{"formula": "Al12Mg16Sc", "sg": "I-43m", "xc": "r2SCAN meta-GGA", "absorptive part of the interband relative permittivity at 0.5 eV": 130, "absorptive part of the interband relative permittivity at 0.75 eV": 80, "absorptive part of the interband relative permittivity at 1 eV": 68, "absorptive part of the interband relative permittivity at 1.25 eV": 72, "absorptive part of the interband relative permittivity at 1.5 eV": 62, "absorptive part of the interband relative permittivity at 2 eV": 27}
{"formula": "AuInSn", "sg": "P42/mmc", "xc": "r2SCAN meta-GGA", "5s orbital population per Sn atom (occupied states)": 1.6, "band center ε_5s − EF of occupied Sn states [eV]": -7.17, "5p orbital population per Sn atom (occupied states)": 2.5, "band center ε_5p − EF of occupied Sn states [eV]": -3.65}
{"formula": "YbBO3 (ytterbium orthoborate)", "sg": "R-3c", "xc": "r2SCAN meta-GGA", "net magnetization [μB/atom]": 0.00}
{"formula": "Ba5PdSe4", "sg": "I4/mmm", "xc": "HSE06 hybrid DFT", "calculated band gap [eV]": 0.72}